PdRhIn2 [Fm-3m], on the lattice of PdNiIn2
functional: SCAN
density of states within about 0.2 eV of the Fermi level: 0.486 states/eV per atom
mean Fermi velocity: 7.127 10⁵ m/s

cubic LaYInAl [F4̄3m]
functional: SCAN+rVV10
density of states within about 0.2 eV of the Fermi level: 0.432 states/eV per atom
mean Fermi velocity: 5.296 10⁵ m/s